First-principles data

tetragonal NaLi₂BrI₂ (space group I4/mmm) | r²SCAN (remark: without LO-TO splitting) | top zone-centre optical mode: 180 cm⁻¹